First-principles data

Crystal, Space group, System, Method, Result
Ca2Co3NiB4, #21, -, r2SCAN, "total solar absorptance of a smooth, flat surface 53 %; plasmonic quality factor −ε_1/ε_2 at 633 nm 0.04; reflectance R at λ = 633 nm 47 %; 633 nm reflectivity contrast between light polarizations 20 points; principal plasma energy ratio ħω_p,mid/ħω_p,max 0.98"
KTh2Te6, #139, -, r2SCAN, "total solar absorptance of a smooth, flat surface 55 %; plasmonic quality factor −ε_1/ε_2 at 633 nm 0.00; reflectance R at λ = 633 nm 37 %; luminous transmittance in daylight (10 nm film) 59 %"
ThRu3Si2, #191, -, r2SCAN, "total solar absorptance of a smooth, flat surface 41 %; plasmonic quality factor −ε_1/ε_2 at 633 nm 0.00; reflectance R at λ = 633 nm 55 %; luminous transmittance in daylight (10 nm film) 24 %; 633 nm reflectivity contrast between light polarizations 18 points; ⟨ε_2^inter⟩ (λ = 800–2500 nm) 32.0"
AlB2-type molybdenum diboride, -, -, r2SCAN, "total solar absorptance of a smooth, flat surface 22 %; plasmonic quality factor −ε_1/ε_2 at 450 nm 0.92; reflectance R at λ = 450 nm 69 %; 450 nm reflectivity contrast between light polarizations 0 points"
Zr2BC2, I4/mmm, -, r2SCAN, "total solar absorptance of a smooth, flat surface 46 %; plasmonic quality factor −ε_1/ε_2 at 532 nm 0.00; reflectance R at λ = 532 nm 47 %; luminous transmittance in daylight (10 nm film) 28 %"
Ac2Mo3Si4, #14, -, r2SCAN, "total solar absorptance of a smooth, flat surface 47 %; plasmonic quality factor −ε_1/ε_2 at 250 nm 0.11; reflectance R at λ = 250 nm 44 %; luminous transmittance in daylight (10 nm film) 24 %; 250 nm reflectivity contrast between light polarizations 6 points; principal plasma energy ratio ħω_p,mid/ħω_p,max 0.90"
Zr2SbN, #194, -, r2SCAN+rVV10, "total solar absorptance of a smooth, flat surface 43 %; plasmonic quality factor −ε_1/ε_2 at 633 nm 0.16; reflectance R at λ = 633 nm 55 %"
TaRuSi, #62, -, r2SCAN, "total solar absorptance of a smooth, flat surface 45 %; plasmonic quality factor −ε_1/ε_2 at 633 nm 0.00; reflectance R at λ = 633 nm 53 %; luminous transmittance in daylight (10 nm film) 18 %; 633 nm reflectivity contrast between light polarizations 1 points; principal plasma energy ratio ħω_p,mid/ħω_p,max 0.79"
In2NbMoS4, #25, -, r2SCAN, "total solar absorptance of a smooth, flat surface 52 %; plasmonic quality factor −ε_1/ε_2 at 633 nm 0.00; reflectance R at λ = 633 nm 39 %; luminous transmittance in daylight (10 nm film) 34 %"
ScSn2, I41/amd, -, r2SCAN, "total solar absorptance of a smooth, flat surface 35 %; plasmonic quality factor −ε_1/ε_2 at 633 nm 0.21; reflectance R at λ = 633 nm 61 %; luminous transmittance in daylight (10 nm film) 21 %; 633 nm reflectivity contrast between light polarizations 6 points; principal plasma energy ratio ħω_p,mid/ħω_p,max 1"
CaAu, #63, -, r2SCAN+rVV10, "total solar absorptance of a smooth, flat surface 39 %; plasmonic quality factor −ε_1/ε_2 at 633 nm 0.83; reflectance R at λ = 633 nm 62 %"
TiPt2Al3, #224, -, r2SCAN, "total solar absorptance of a smooth, flat surface 47 %; plasmonic quality factor −ε_1/ε_2 at 633 nm 0.00; reflectance R at λ = 633 nm 39 %; luminous transmittance in daylight (10 nm film) 27 %; 633 nm reflectivity contrast between light polarizations 0 points; principal plasma energy ratio ħω_p,mid/ħω_p,max 1"
CaIr2Ge2, I4/mmm, -, r2SCAN+rVV10, "total solar absorptance of a smooth, flat surface 51 %; principal plasma energy ratio ħω_p,mid/ħω_p,max 0.74; ⟨σ_abs⟩/V over the 400–700 nm band for a small sphere in H₂O 16.8 μm² per μm³"
Lu2In3Sn3, #166, -, r2SCAN+rVV10, "total solar absorptance of a smooth, flat surface 24 %; plasmonic quality factor −ε_1/ε_2 at 633 nm 0.87; reflectance R at λ = 633 nm 75 %; luminous transmittance in daylight (10 nm film) 19 %; 633 nm reflectivity contrast between light polarizations 0 points; ⟨ε_2^inter⟩ (λ = 800–2500 nm) 53.5"
Lu2InC, #194, -, r2SCAN, "total solar absorptance of a smooth, flat surface 48 %; plasmonic quality factor −ε_1/ε_2 at 800 nm 0.10; reflectance R at λ = 800 nm 54 %; luminous transmittance in daylight (10 nm film) 42 %; 800 nm reflectivity contrast between light polarizations 26 points; principal plasma energy ratio ħω_p,mid/ħω_p,max 1"
MgZr2Te, #225, -, r2SCAN+rVV10, "total solar absorptance of a smooth, flat surface 25 %; plasmonic quality factor −ε_1/ε_2 at 633 nm 1.18; reflectance R at λ = 633 nm 75 %; luminous transmittance in daylight (10 nm film) 27 %; 633 nm reflectivity contrast between light polarizations 0 points"
Hf2NCl2, P-3m1, -, r2SCAN+rVV10, "total solar absorptance of a smooth, flat surface 48 %; plasmonic quality factor −ε_1/ε_2 at 633 nm 0.17; reflectance R at λ = 633 nm 55 %; 633 nm reflectivity contrast between light polarizations 37 points"
Nb3GeC, #63, -, r2SCAN, "total solar absorptance of a smooth, flat surface 42 %; plasmonic quality factor −ε_1/ε_2 at 633 nm 0.00; reflectance R at λ = 633 nm 56 %; luminous transmittance in daylight (10 nm film) 21 %; 633 nm reflectivity contrast between light polarizations 5 points; principal plasma energy ratio ħω_p,mid/ħω_p,max 0.63"
ThAu2Si2, #139, -, r2SCAN, "total solar absorptance of a smooth, flat surface 44 %; plasmonic quality factor −ε_1/ε_2 at 633 nm 0.00; reflectance R at λ = 633 nm 53 %; luminous transmittance in daylight (10 nm film) 18 %; 633 nm reflectivity contrast between light polarizations 3 points; principal plasma energy ratio ħω_p,mid/ħω_p,max 1"
YThSe2, #166, -, r2SCAN, "total solar absorptance of a smooth, flat surface 35 %; plasmonic quality factor −ε_1/ε_2 at 633 nm 1.14; reflectance R at λ = 633 nm 64 %; luminous transmittance in daylight (10 nm film) 57 %; 633 nm reflectivity contrast between light polarizations 7 points; ⟨ε_2^inter⟩ (λ = 800–2500 nm) 22.4"
CoIrB2, #26, -, r2SCAN, "total solar absorptance of a smooth, flat surface 43 %; plasmonic quality factor −ε_1/ε_2 at 450 nm 0.04; reflectance R at λ = 450 nm 54 %; 450 nm reflectivity contrast between light polarizations 22 points"
Sr3CaTl2N2, #38, -, r2SCAN, "total solar absorptance of a smooth, flat surface 53 %; plasmonic quality factor −ε_1/ε_2 at 633 nm 0.00; reflectance R at λ = 633 nm 45 %; luminous transmittance in daylight (10 nm film) 50 %"
Sr2Pd2Cd, Immm, -, r2SCAN, "total solar absorptance of a smooth, flat surface 42 %; plasmonic quality factor −ε_1/ε_2 at 633 nm 0.25; reflectance R at λ = 633 nm 46 %; luminous transmittance in daylight (10 nm film) 42 %; 633 nm reflectivity contrast between light polarizations 22 points; principal plasma energy ratio ħω_p,mid/ħω_p,max 0.83"
BaSn4P5, #166, -, r2SCAN, "total solar absorptance of a smooth, flat surface 44 %; plasmonic quality factor −ε_1/ε_2 at 800 nm 0.17; reflectance R at λ = 800 nm 59 %; luminous transmittance in daylight (10 nm film) 21 %; 800 nm reflectivity contrast between light polarizations 1 points"
Ti2Nb3, I4/mmm, -, r2SCAN, "total solar absorptance of a smooth, flat surface 31 %; plasmonic quality factor −ε_1/ε_2 at 633 nm 0.44; reflectance R at λ = 633 nm 56 %; VLT of a 10 nm film 29 %"
K2TlTe6, #44, -, r2SCAN+rVV10, "total solar absorptance of a smooth, flat surface 45 %; plasmonic quality factor −ε_1/ε_2 at 633 nm 1.48; reflectance R at λ = 633 nm 60 %; luminous transmittance in daylight (10 nm film) 55 %; 633 nm reflectivity contrast between light polarizations 64 points"
BaNbN2, P4/nmm, -, r2SCAN+rVV10, "total solar absorptance of a smooth, flat surface 59 %; plasmonic quality factor −ε_1/ε_2 at 633 nm 0.32; reflectance R at λ = 633 nm 45 %; luminous transmittance in daylight (10 nm film) 77 %"
NaPtSi, #62, -, r2SCAN+rVV10, "total solar absorptance of a smooth, flat surface 39 %; plasmonic quality factor −ε_1/ε_2 at 633 nm 0.30; reflectance R at λ = 633 nm 57 %; luminous transmittance in daylight (10 nm film) 28 %; 633 nm reflectivity contrast between light polarizations 4 points"
LiGe2, #63, -, r2SCAN, "total solar absorptance of a smooth, flat surface 30 %; plasmonic quality factor −ε_1/ε_2 at 300 nm 0.98; reflectance R at λ = 300 nm 68 %; luminous transmittance in daylight (10 nm film) 12 %; 300 nm reflectivity contrast between light polarizations 5 points; principal plasma energy ratio ħω_p,mid/ħω_p,max 0.72"
Sr2Mg2Hg, #139, -, r2SCAN, "total solar absorptance of a smooth, flat surface 26 %; plasmonic quality factor −ε_1/ε_2 at 633 nm 1.32; reflectance R at λ = 633 nm 74 %; luminous transmittance in daylight (10 nm film) 38 %; 633 nm reflectivity contrast between light polarizations 8 points; principal plasma energy ratio ħω_p,mid/ħω_p,max 1"
Pd2Tl, #194, -, r2SCAN, "total solar absorptance of a smooth, flat surface 35 %; plasmonic quality factor −ε_1/ε_2 at 633 nm 0.49; reflectance R at λ = 633 nm 60 %; luminous transmittance in daylight (10 nm film) 32 %"
TaNbB4, Pmmm, "wavelength: 1550, thickness: 10", r2SCAN, "total solar absorptance of a smooth, flat surface 23 %; VLT of a 10 nm film 22 %; hyperbolic bandwidth 0.00 eV"